{"compound": "InGaZnO4 quenched into the amorphous state at 3 K ps⁻¹", "system": "O atom (bonded to 1 In, 1 Ga and 2 Zn; 2.77 Å from the defect) at an O vacancy (charge +2; the missing O was bonded to 3 In and 1 Zn; nearest metals In at 2.2 Å, In at 2.3 Å, In at 2.6 Å, Zn at 2.7 Å and Ga at 3.1 Å)", "method": "LAK on r²SCAN geometries", "remark": "such values missed their lab check; a learned potential made the glass", "quadrupole coupling C_Q of ¹⁷O [MHz]": 2.16}